Calculated properties

With PBEsol, we obtain for GeTe in R3m (polar rhombohedral structure, in hydrostatic tension) a mean stress σm in hydrostatic tension at 0.8% mean normal strain of 0.94 GPa, a mean stress σm in hydrostatic tension at 2% mean normal strain of 2.07 GPa, a mean stress σm in hydrostatic tension at 4% mean normal strain of 3.34 GPa, a mean stress σm in hydrostatic tension at 5% mean normal strain of 3.71 GPa, a mean stress σm in hydrostatic tension at 6% mean normal strain of 3.90 GPa and a mean stress σm in hydrostatic tension at 6.7% mean normal strain of 3.98 GPa.